We ran rev-vdW-DF2 on an ordered monolayer of the alcohol C4H10O (R-OH → RO* + H*, R = butyl, H* on a surface anion) on anatase-type TiO2 with a clean exposed (101) plane (2-molecule cell, 5.17 molecules/nm²) (remark: this kind of calculation missed its lab check; such changes were mostly too negative; protons moved, so the layer isn't quite the equation's product) and found that its work function change upon coating (vacuum level shift, no band bending) is -2.14 eV. When an ordered monolayer of the silanetriol C6H8O3Si (O-H* + R-Si(OH)3 → O-Si(OH)2R* + H2O, R = phenyl) on (0001)-oriented α-Al2O3 with a hydroxylated surface (15.3 bridging OH sites/nm²) (2-molecule cell, 3.41 molecules/nm²) is calculated with rev-vdW-DF2 (remark: this kind of calculation missed its lab check; such changes were mostly too negative; the silanes aren't cross-linked), the work function change upon coating (vacuum level shift, no band bending) is 0.31 eV. We ran BEEF-vdW on rev-vdW-DF2 geometries on an ordered monolayer of the thiol C2H6S (R-SH → RS* + ½ H2, R = ethyl) on bare Ru(0001) (4.54 molecules per nm², 2 per cell) (remark: this kind of calculation missed its lab check; such changes were mostly too negative) and found that its ΔWF upon coating is -2.15 eV. When an ordered monolayer of the phosphonic acid C8H19O3P (R-PO(OH)2 → RPO3H* + ½ H2, R = octyl) on pristine Au(111) (1-molecule cell, 4.58 molecules/nm²) is calculated with BEEF-vdW on rev-vdW-DF2 geometries (remark: this kind of calculation missed its lab check; such changes were mostly too negative; without the herringbone reconstruction), the ΔWF upon coating is -0.92 eV. When an ordered monolayer of the sulfonic acid C4H10O3S (R-SO3H → RSO3* + ½ H2, R = butyl) on pristine Mo(110) (2-molecule cell, 4.09 molecules/nm²) is calculated with optB88-vdW on rev-vdW-DF2 geometries (remark: this kind of calculation missed its lab check; such changes were mostly too negative; noisy by about 0.05 eV), the ΔWF upon coating is -2.91 eV. We ran rev-vdW-DF2 on an ordered monolayer of the phosphonic acid C18H39O3P (R-PO(OH)2 → RPO3H* + H*, R = octadecyl, H* on a surface anion) on (-111) face of bare monoclinic ZrO2 (2-molecule cell, 4.51 molecules/nm²) (remark: this kind of calculation missed its lab check; such changes were mostly too negative; a proton has passed between the heads, so the equation gives their average form) and found that its work function change upon coating (vacuum level shift, no band bending) is -1.05 eV. When an ordered monolayer of the thiol C6H6S (R-SH → RS* + H*, R = phenyl, H* on a surface anion) on bare monoclinic WO3(001) (3.69 molecules per nm², 2 per cell) is calculated with r2SCAN+rVV10 on rev-vdW-DF2 geometries (remark: this kind of calculation missed its lab check; such changes were mostly too negative; protons moved, so the layer isn't quite the equation's product), the work function change upon coating (vacuum level shift, no band bending) is -1.85 eV. When an ordered monolayer of the alkyne C6H10 (Si-H* + R-C≡CH → Si-CH=CHR*, R = butyl) on H–Si(100)-2×1 (two H per dimer, one on each Si) (2-molecule cell, 3.38 molecules/nm²) is calculated with BEEF-vdW on rev-vdW-DF2 geometries (remark: this kind of calculation missed its lab check; such changes were mostly too negative), the work function change upon coating (vacuum level shift, no band bending) is -0.89 eV.